Fr3Cs3H2F4 [C2/m]; r2SCAN+SOC (remark: doubtful: it includes the strain energy of another functional's geometry); ΔH<sub>f</sub>: -1.95 eV/atom
CdSbS<sub>2</sub>Br [C2/m]; DFT (r2SCAN); ε<sub>∞</sub> (isotropic average): 7.241; n<sub>avg</sub> (long-wavelength limit, mean over directions): 2.691
Co<sub>2</sub>B (dicobalt boride) [I4/mcm]; SevenNet-0 (machine-learned potential); ΔH<sub>f</sub>: -0.27 eV/atom
Zr<sub>2</sub>N<sub>2</sub>Te [P6<sub>3</sub>/mmc], at 15 GPa; WC; average DOS within approximately ±0.2 eV of the Fermi level: 0.089 states/eV per atom